r²SCAN run on platinum trifluoride in No. 148 finished: second-order elastic constant C15 = -6.4 GPa
r²SCAN run on HfNbP in No. 62 finished: 5d orbital population per Hf atom (occupied states) = 3.1, DOS-weighted average of E − EF over occupied Hf 5d states = -2.85 eV, 4d orbital population per Nb atom (occupied states) = 4.4, DOS-weighted average of E − EF over occupied Nb 4d states = -2.75 eV, 3p orbital population per P atom (occupied states) = 3.6, DOS-weighted average of E − EF over occupied P 3p states = -4.96 eV
r²SCAN run on LaZnAl₃ in No. 119 finished: mean Bader effective charge QB of La = 1.36 e, mean Bader effective charge QB of Zn = -0.87 e, mean Bader effective charge QB of Al = -0.16 e
HSE06 run on CsBe₂TiF₈ in No. 2 finished: theoretical smallest valence-to-conduction band separation at the same k-point = 3.44 eV